Simulation summary

Y$_2$HfP$_3$ (P$\bar{3}$m1, No. 164), Sr substituting for Y (Sr$_{Y}$), substituted fraction x = 1/8 / r2SCAN meta-GGA / substitution energy 1.4 eV
CdCN2 (R-3m), Al substituting for Cd, 1 in 8 / r²SCAN+SOC (remark: doubtful: it includes the strain energy of another functional's geometry) / substitution energy -1.0 eV
RuPdP (F$\bar{4}$3m, No. 216), Pt substituting for Pd (Pt$_{Pd}$), substituted fraction x = 1/8 / MS0 (remark: doubtful: it includes the strain energy of another functional's geometry) / substitution energy 0.0 eV
In$_3$Ga$_2$AlSb$_6$ (P$\bar{4}$m2, No. 115), Sn substituting for Ga (Sn$_{Ga}$), substituted fraction x = 1/4 / mBEEF (remark: doubtful: it includes the strain energy of another functional's geometry) / substitution energy 0.8 eV
Zr$_6$AlC$_4$ (P2$_1$/m, No. 11), Cd substituting for Al (Cd$_{Al}$), substituted fraction x = 1/4 / r2SCAN meta-GGA / substitution energy 1.0 eV
Hf$_5$Co$_2$Sb (Fmmm, No. 69), Zr substituting for Hf (Zr$_{Hf}$) (3-fold site), substituted fraction x = 1/20 / PET-OMAD-S (machine-learned potential) / substitution energy -0.1 eV
Sn$_3$Pt$_2$S$_8$Se$_2$ (P3m1, No. 156), Sb substituting for S (Sb$_{S}$) (site 5 of 8), substituted fraction x = 1/24 / optB88-vdW (remark: doubtful: it includes the strain energy of another functional's geometry) / substitution energy 0.7 eV
Hf$_3$Te$_2$ (I4/mmm, No. 139), Mg substituting for Hf (Mg$_{Hf}$) (13-fold site), substituted fraction x = 1/15 / r²SCAN+rVV10 / substitution energy 0.9 eV
K$_2$NaFeO$_3$ (Cmme, No. 67), F substituting for O (F$_{O}$) (next to 1 Fe), substituted fraction x = 1/12 / r2SCAN meta-GGA / substitution energy -1.0 eV
cadmium(II) selenide (CdSe) (Fm$\bar{3}$m, No. 225), Sb substituting for Cd (Sb$_{Cd}$), substituted fraction x = 1/16 / vdW-DF (remark: doubtful: it includes the strain energy of another functional's geometry) / substitution energy 0.4 eV
YPd$_6$Ga$_4$ (P$\bar{6}$m2, No. 187), Hg substituting for Ga (Hg$_{Ga}$) (9-fold site), substituted fraction x = 1/12 / AM05 (remark: doubtful: it includes the strain energy of another functional's geometry) / substitution energy 2.2 eV
SrCaCu$_2$As$_2$ (P$\bar{3}$m1, No. 164), Te substituting for As (Te$_{As}$), substituted fraction x = 1/8 / DFT (PBEsol) / substitution energy 0.5 eV
RuNi$_3$Si$_8$ (Fmmm, No. 69), In substituting for Si (In$_{Si}$), substituted fraction x = 1/16 / DFT (PBEsol) / substitution energy 1.4 eV
Pt$_3$Al (P4/mbm, No. 127), Ru substituting for Pt (Ru$_{Pt}$) (site 1 of 3), substituted fraction x = 1/24 / PET-OMat-S (machine-learned potential) / substitution energy 1.1 eV
D019 Ti$_3$In, Ca substituting for In (Ca$_{In}$), substituted fraction x = 1/6 / DFT (PBEsol) / substitution energy 3.1 eV
CuCoGaO$_4$ (Imma, No. 74), Rh substituting for Co (Rh$_{Co}$), substituted fraction x = 1/4 / DFT-LDA (remark: not the ground state; doubtful: it includes the strain energy of another functional's geometry) / substitution energy 1.8 eV
WPt$_4$ (C2/m, No. 12), Zn substituting for Pt (Zn$_{Pt}$), substituted fraction x = 1/24 / mBEEF (remark: doubtful: it includes the strain energy of another functional's geometry) / substitution energy -0.6 eV
Pd$_7$Ge (Fm$\bar{3}$m, No. 225), Sn substituting for Ge (Sn$_{Ge}$), substituted fraction x = 1/4 / TPSS (remark: doubtful: it includes the strain energy of another functional's geometry) / substitution energy -0.6 eV
ZrCoSi (P2$_1$/m, No. 11), As substituting for Si (As$_{Si}$) (next to 3 Co and 6 Zr), substituted fraction x = 1/12 / PET-OMAD-S (machine-learned potential) / substitution energy -0.3 eV
ScSbSe$_2$Te (P1, No. 1), As substituting for Te (As$_{Te}$) (next to 2 Sb and 1 Sc), substituted fraction x = 1/6 / r²SCAN+D3(BJ) / substitution energy 1.0 eV
Sr$_2$AuAg$_3$Al$_4$ (C222, No. 21), Sn substituting for Al (Sn$_{Al}$) (site 2 of 3), substituted fraction x = 1/12 / optB88-vdW (remark: doubtful: it includes the strain energy of another functional's geometry) / substitution energy 0.1 eV
Ga$_3$AlP$_3$Sb (Amm2, No. 38), Sn substituting for Al (Sn$_{Al}$), substituted fraction x = 1/4 / SevenNet-l3i5 (machine-learned potential) / substitution energy 1.0 eV
CaPtAl4 (P21/m), Pb substituting for Al (4-fold site), 1 in 16 / BLYP (remark: doubtful: it includes the strain energy of another functional's geometry) / substitution energy 1.7 eV
CaAuP (P6$_3$/mmc, No. 194), Sb substituting for P (Sb$_{P}$), substituted fraction x = 1/8 / HSE06 hybrid DFT (remark: doubtful: it includes the strain energy of another functional's geometry) / substitution energy 0.4 eV